Calculated properties

compound	space group	system	functional	remark	result	measured
LiIrAs2O6	R3	-	HSE06	doubtful: it relaxed to a cell whose proportions differ from the given one's by over 8%	Debye temperature ΘD from the average sound velocity 280.8 K	-
Mo5Ta3	#123	-	PET-MAD-S 1.6 (machine-learned potential)	-	elastic constant C44 85.14 GPa; Hill-averaged Poisson ratio 0.286; polycrystalline P-wave velocity 4.912 km s⁻¹; transverse elastic wave velocity in the polycrystal 2.688 km s⁻¹; Debye temperature ΘD from the average sound velocity 350.4 K	-
Zn2CuAg	#59	-	HSE06	doubtful: it relaxed to a cell whose proportions differ from the given one's by over 8%	average DOS within approximately ±0.4 eV of the Fermi level 0.216 states/eV per atom; highest phonon frequency at q = 0 for the cell used in the calculation 194.6 cm^-1	-
Ir3Sc4	#166	-	LDA	doubtful: it includes the strain energy of another functional's geometry	E_form -0.92 eV/atom	-
W5Ta3	#123	-	r2SCAN+SOC	-	average DOS within approximately ±0.2 eV of the Fermi level 0.437 states/eV per atom	-
ordered NbAs0.125P0.875	#35	at 12 GPa	SevenNet-0 (machine-learned potential)	-	min. optical phonon freq. at Γ (imag. as negative) 71.24 cm^-1	-
BaPtAs	P-6m2	-	LDA	-	average DOS within approximately ±0.4 eV of the Fermi level 0.666 states/eV per atom	-
alpha-elemental magnesium	-	-	r2SCAN	-	basal-plane resistivity due to electron-phonon scattering at room temperature 4.306 μΩ cm; phonon-limited electrical resistivity ρc at room temperature 3.809 μΩ cm; λe-ph 0.228; electron mean free path (EMFP) at room temperature 26.75 nm	resistivity = 4.48 μΩ cm (hcp, in the basal plane, 298 K), resistivity = 3.94 μΩ cm (single crystal, along c, 300 K), electron–phonon coupling constant = 0.35 (empirical, from tunnelling, Tc and specific heat)
Mn2CaAs2	#164	-	rev-vdW-DF2	not the ground state	average DOS within approximately ±0.2 eV of the Fermi level 1.083 states/eV per atom; spin polarization around the Fermi energy -29.25 %; maximum local spin moment 3.917 μB	-
Al2P2Se5S	#8	-	HLE16	doubtful	me* 0.47 m_0	-
Ag3BiTe4	I-42m	-	PBEsol	-	average volume per atom 32.7 Å^3/atom	-
wurtzite AlP	P63mc	at 3 GPa	r2SCAN	without LO-TO splitting	highest-frequency Γ mode without LO–TO splitting 456 cm^-1	-
molybdenum monophosphide	#63	-	TM	-	average DOS within approximately ±0.2 eV of the Fermi level 0.609 states/eV per atom; average electron speed at the Fermi level 5.144 10⁵ m/s	-
Sc2LaF3At6	#8	-	rVV10	doubtful	me* 0.91 m_0	-
AgPd	#59	-	r2SCAN	-	Debye temperature ΘD from the average sound velocity 264.0 K	-
LiCsTeCl6	#149	at 8 GPa	PBEsol	-	min. optical phonon freq. at Γ (imag. as negative) -60.58 cm^-1; one-third of the trace of the high-frequency dielectric tensor 4.211; n∞ (orientational average) 2.052; birefringence (ne − no) -0.024	-